Computed values

formula  symmetry  functional  computed energy gap [eV]
ZrW₁₇Se₃₆  P6̄m2  r2SCAN+rVV10  0.0
TlBiO₃  R3c  DFT-HSE06  2.8